Calculated properties

When a substrate-free Hf₀.₅Zr₀.₅O₂ film 3 cation layers thick, cut parallel to the (011) plane of the antipolar Pbca crystal (clean slab, Hf and Zr on alternating planes, indexed to a 10.0 × 5.2 × 5.1 Å bulk cell) is calculated with r²SCAN+rVV10 (remark: not checked against measurements; the film left that phase as it relaxed, and what it became depends on the search), the excess stress per surface in the direction of the 7.29 Å cell edge (positive values tensile) is 0.93 N/m, the excess stress per surface transverse to the 7.29 Å cell edge (positive values tensile) is 1.70 N/m and the magnitude of the excess shear force per unit length per face along the 7.29 Å cell edge is 0.35 N/m.